## amorphous SiO$_2$ with a surface OH density of 4.1 nm⁻², band of the Si-O stretch of OH bonded to Si (2 modes per cell) at the reacting site after the step O-H* + Si(nPr)(OMe)3 → O-Si(nPr)(OMe)2* + MeOH, 1.5 nm² surface cell
r2SCAN+rVV10 results
remark: not checked against measurements; one small patch, and a learned potential made the glass; the product may have lower forms; less sure, as it couples to atoms that were held
infrared intensity per cell for polarization perpendicular to the surface: 96 km/mol

## β-Si3N4(0001) with 6.0 NH2 and 6.0 NH per nm², band of the symmetric N-H stretch of weakly hydrogen-bonded NH2 bonded to Si (5 modes per cell) at the reacting site before the step Ru(dmbd)(CO)3 → Ru(dmbd)(CO)2* + CO (dmbd = 2,3-dimethylbutadiene), 1.5 nm² cell
PBEsol results
remark: not checked against measurements
infrared intensity per cell for polarization perpendicular to the surface: 11 km/mol

## clean Si(001)-(2×1) surface, band of the symmetric Ge-H stretch of GeH2 bonded to two Ge (one mode per cell) at the reacting site after the step Ge2H6(g) → Ge2H5* + H* (at neighbouring atoms of two dimers in one row (bare Si and bare Ge)), 2.4 nm² surface cell
r2SCAN+rVV10 results
remark: not checked against measurements; the product may have lower forms
infrared intensity per cell for polarization perpendicular to the surface: 28 km/mol